Calculated properties

| crystal | space group | system | functional | remark | surface energy σ [J m-2] |
|---|---|---|---|---|---|
| cubic Sn₂K₂O₃ | - | (3 1 0) facet | r²SCAN | may be polar | 0.57 |
| ScIn7Ge7O24(CO4) | P1 | (-113) surface | r²SCAN | - | 0.97 |
| PtSnS4 | P-3m1 | (01-14) surface | r²SCAN+rVV10 | - | 0.64 |
| HfSb2 | C2/m | (001) surface | r²SCAN+rVV10 | - | 0.46 |
| LiPt2Al | P4/mmm | (111) surface | r²SCAN | - | 1.49 |
| Al5Ge | Cmmm | (131) surface | r²SCAN | - | 0.75 |
| CsCdZn3Ga3Al2Te3Se9 | P1 | (100) surface | r²SCAN+rVV10 | - | 0.52 |
| Zn₄Ba₄Ge₁₉ | R3c | (101̄1) facet | r²SCAN | may be polar | 0.73 |
| Cu₂K₄Te₂S | I4̄2m | (2 1 1) facet | r²SCAN | perhaps lowered by a distortion | 0.14 |
| BaSr3Ga2Nb2O12 | P42/mcm | (111) surface | r²SCAN | - | 1.40 |
| SrZn4 | I4/mmm | (103) surface | r²SCAN | - | 0.83 |
| Pd4Sb | I4/m | (001) surface | r²SCAN | - | 1.30 |
| GaIr | C2/m | (3 1 1̄) facet | r²SCAN | - | 1.52 |
| CdMg₂F₆ | Pbcn | (3 1 1) facet | r²SCAN+rVV10 | - | 0.81 |
| Al₃Pt₆Ge₂Si | P2₁ | (1 0 0) facet | r²SCAN | - | 1.35 |
| Cs₃AsS₄ (cesium tetrathioarsenate) | Pnma | (1 0 1) facet | r²SCAN+rVV10 | - | 0.32 |
| Be₁₇Ta₂ | R3̄m | (011̄2) facet | r²SCAN | - | 2.80 |
| MoW₂N₃ | P4/mmm | (2 2 1) facet | r²SCAN | - | 2.47 |
| Ir₁₂Th₄Cs₅Si₈B₄ | Cmmm | (0 1 0) facet | r²SCAN+rVV10 | - | 0.10 |
| Al₄Ga₂Mg₂O₁₁ | C2/m | (1 0 0) facet | r²SCAN | - | 0.90 |
| Pd7B4 | C2/c | (100) surface | r²SCAN | - | 1.55 |
| As₄S₃ (tetraarsenic trisulfide) | Pnma | (0 0 1) facet | r²SCAN+rVV10 | - | 0.19 |
| Sn₃Th₃Sr₂C | P6₃/mcm | (0001) facet | r²SCAN | - | 0.81 |
| RbLa4InSb2Te2 | R-3m | (10-17) surface | r²SCAN+rVV10 | - | 0.58 |
| UTh₃C₄ | P4/mmm | (1 1 0) facet | r²SCAN+rVV10 | - | 1.11 |
| NiSi₃P₄ | I4̄2m | (1 0 2) facet, NM calculation | r²SCAN | - | 0.85 |
| AlIn₁₄Sb₃As₁₂ | P1 | (0 0 1) facet | r²SCAN | may be polar | 0.73 |
| La3GaN | Imma | (010) surface | r²SCAN | - | 0.83 |
| WTi₂₀Sc₆C₂₆ | Imm2 | (0 1 1) facet | r²SCAN | - | 1.60 |
| Cu₅La₆Sb₈ | P222₁ | (0 1 0) facet | r²SCAN | - | 0.88 |
| Lu3AlN | Pm-3m | (100) surface | r²SCAN | - | 1.33 |
| Hf₃Sr₈Ge₅O₂₄ | I4₁/a | (0 0 1) facet | r²SCAN | - | 1.33 |